First-principles data

DFT (r2SCAN) gives Fe5Ga in No. 65 a states at the Fermi level per eV per atom of its element (Fe 3d) of 0.48, a states at the Fermi level per eV per atom of its element (Ga 4s) of 0.054 and a states at the Fermi level per eV per atom of its element (Ga 4p) of 0.22.
DFT (r2SCAN) predicts that MgPt2AuO6 in No. 65 has a colour CIELAB (L*) of 58, a colour CIELAB (a*) of -3, a colour CIELAB (b*) of -6 and a colour CIELAB (C*) of 7.
DFT (r2SCAN) predicts that Sm3Co4Ge13 in Pm-3n has a states at the Fermi level per eV per atom of its element (Sm 5d) of 0.28, a states at the Fermi level per eV per atom of its element (Co 3d) of 0.38, a states at the Fermi level per eV per atom of its element (Ge 4s) of 0.037 and a states at the Fermi level per eV per atom of its element (Ge 4p) of 0.20.
DFT (r2SCAN) predicts that CuSn2SeS3 in No. 166 has a plasma frequency of 3.10 eV, a rms Fermi velocity of 4.54 ×10⁵ m/s, a resistivity times mean free path of 24.4 ×10⁻¹⁶ Ω m², a lowest plasma frequency of 2.81 eV, a highest plasma frequency of 3.23 eV and a resistivity times mean free path along best axis of 22.4 ×10⁻¹⁶ Ω m².
DFT (r2SCAN) gives Ti3NiAl2O in No. 227 an interband ε2 (3 eV) of 15 and an interband ε2 (5 eV) of 10.
r²SCAN shifted to the HSE06 gap + SOC gives SrLaNpO6 in No. 163 a refractive index at long wavelengths of 2.05, an electronic permittivity of 4.22, a refractive index at 589 nm of 2.13, a birefringence at long wavelengths of 0.094, a birefringence at 589 nm of 0.101 and a Abbe number of 15.
DFT (r2SCAN) gives Pt6TlSn in P4/mmm a states at the Fermi level per eV per atom of its element (Pt 5d) of 0.69, a states at the Fermi level per eV per atom of its element (Tl 6s) of 0.023, a states at the Fermi level per eV per atom of its element (Tl 6p) of 0.016, a states at the Fermi level per eV per atom of its element (Sn 5s) of 0.014 and a states at the Fermi level per eV per atom of its element (Sn 5p) of 0.019.
DFT (r2SCAN) predicts that Tl3PO4 in No. 173 has a field gradient Vzz (Tl) of -14.5 ×10²¹ V/m², a field gradient's asymmetry (Tl) of 0.11, a field gradient Vzz (P) of 0.93 ×10²¹ V/m² and a field gradient's asymmetry (P) of 0.00.
DFT (r2SCAN) predicts that BiTiNbO6 in P-31c has an energy above hull of 21 meV/atom, a cohesive energy of 6.01 eV/atom, a density of 6.36 g/cm³ and a formation energy with spin-orbit coupling of -2.563 eV/atom.
DFT (r2SCAN) predicts that Ca3SeO6 in No. 14 has an elastic constant (C11) of 223 GPa, an elastic constant (C12) of 109 GPa, an elastic constant (C13) of 75.1 GPa, an elastic constant (C22) of 227 GPa, an elastic constant (C23) of 68.8 GPa and an elastic constant (C33) of 249 GPa.
DFT (r2SCAN) gives Zr10Ga3Bi3 in P-62m a quadrupole coupling size (Bi) of 240 MHz and a highest NQR line (Bi) of 37.0 MHz.
r²SCAN+rVV10 predicts that BS2F3 in No. 15 has a volume of 18.1 Å³/atom.